RbAg2TiF8 (space group P-1) / DFT (r2SCAN) / average Bader charge of Rb: 0.92 e / average Bader charge of Ag: 1.05 e / average Bader charge of Ti: 2.54 e / average Bader charge of F: -0.69 e
ZrHf2MgN4 (space group Imma, #74) / DFT (r2SCAN) / average Bader charge of Mg: 1.73 e / average Bader charge of Hf: 2.17 e / average Bader charge of Zr: 2.03 e / average Bader charge of N: -2.03 e
Ga2ZnLa3 (space group P4/mmm, #123) / DFT (r2SCAN) / average Bader charge of La: 1.19 e / average Bader charge of Zn: -1.04 e / average Bader charge of Ga: -1.26 e
NpInK2Br6 (space group P21/c, #14) / r2SCAN+U / average Bader charge of K: 0.87 e / average Bader charge of In: 0.75 e / average Bader charge of Np: 1.99 e / average Bader charge of Br: -0.75 e
Al3Ni4Nb (space group R-3m, #166) / DFT (r2SCAN) / average Bader charge of Nb: 1.12 e / average Bader charge of Ni: -1.58 e / average Bader charge of Al: 1.73 e
Mn2Pd3Au3 (space group Immm) / DFT (r2SCAN) / average Bader charge of Mn: 1.01 e / average Bader charge of Pd: -0.25 e / average Bader charge of Au: -0.42 e
AgBiPdF6 (space group P42nm) / DFT (r2SCAN) / average Bader charge of Ag: 0.82 e / average Bader charge of Bi: 2.26 e / average Bader charge of Pd: 1.33 e / average Bader charge of F: -0.73 e
Hf2Co3Ga4 (space group Fmmm) / DFT (r2SCAN) / average Bader charge of Hf: 1.48 e / average Bader charge of Co: -0.61 e / average Bader charge of Ga: -0.28 e
Ir2Sm3Si2 (space group Cmcm, #63) / DFT (r2SCAN) / average Bader charge of Sm: 1.44 e / average Bader charge of Ir: -2.01 e / average Bader charge of Si: -0.16 e
GaMoHf2 (space group P4/mmm, #123) / DFT (r2SCAN) / average Bader charge of Hf: 1.15 e / average Bader charge of Mo: -1.09 e / average Bader charge of Ga: -1.20 e
Zn2AuMg4Ba (space group R-3m, #166) / DFT (r2SCAN) / average Bader charge of Ba: 1.10 e / average Bader charge of Mg: 1.27 e / average Bader charge of Au: -2.89 e / average Bader charge of Zn: -1.64 e
Ba3As14 (space group P21/c, #14) / r2SCAN+rVV10 / average Bader charge of Ba: 1.41 e / average Bader charge of As: -0.30 e
La2Au3GaAl4 (space group P-4m2) / DFT (r2SCAN) / average Bader charge of La: 1.55 e / average Bader charge of Au: -2.68 e / average Bader charge of Ga: -1.02 e / average Bader charge of Al: 1.49 e
HgYb (space group Pm-3m, #221) / DFT (r2SCAN) / average Bader charge of Yb: 1.33 e / average Bader charge of Hg: -1.33 e
ZnMg2Ba2 (space group C2/c, #15) / DFT (r2SCAN) / average Bader charge of Ba: 0.95 e / average Bader charge of Mg: 0.16 e / average Bader charge of Zn: -2.22 e
BiCo2Sc8 (space group C2/m, #12) / DFT (r2SCAN) / average Bader charge of Sc: 1.09 e / average Bader charge of Co: -3.29 e / average Bader charge of Bi: -2.16 e
Y2SrGeN4 (space group Cmcm, #63) / DFT (r2SCAN) / average Bader charge of Sr: 1.51 e / average Bader charge of Y: 2.01 e / average Bader charge of Ge: 1.80 e / average Bader charge of N: -1.83 e
PtAgKF6 (space group P-31c, #163) / DFT (r2SCAN) / average Bader charge of K: 0.91 e / average Bader charge of Ag: 0.86 e / average Bader charge of Pt: 1.99 e / average Bader charge of F: -0.63 e
Ag3Li4KF12 (space group Im-3, #204) / DFT (r2SCAN) / average Bader charge of K: 0.89 e / average Bader charge of Li: 0.92 e / average Bader charge of Ag: 1.33 e / average Bader charge of F: -0.71 e
ScY2Ca3Se6 (space group C2/m, #12) / DFT (r2SCAN) / average Bader charge of Ca: 1.43 e / average Bader charge of Y: 1.77 e / average Bader charge of Sc: 1.62 e / average Bader charge of Se: -1.57 e
CoF2·2H2O (space group P-1) / r2SCAN+U+rVV10 / average Bader charge of Co: 1.53 e / average Bader charge of O: -1.27 e / average Bader charge of H: 0.65 e / average Bader charge of F: -0.80 e
BaPdPtIn2 (space group P4/nmm) / DFT (r2SCAN) / average Bader charge of Ba: 1.31 e / average Bader charge of Pd: -0.78 e / average Bader charge of Pt: -1.37 e / average Bader charge of In: 0.42 e
Ga10Mg2Ca (space group Fmmm, #69) / DFT (r2SCAN) / average Bader charge of Ca: 1.40 e / average Bader charge of Mg: 1.52 e / average Bader charge of Ga: -0.44 e
OsTl2Br4F2 (space group C2/m, #12) / r2SCAN+rVV10 / average Bader charge of Tl: 0.75 e / average Bader charge of Os: 1.60 e / average Bader charge of Br: -0.44 e / average Bader charge of F: -0.66 e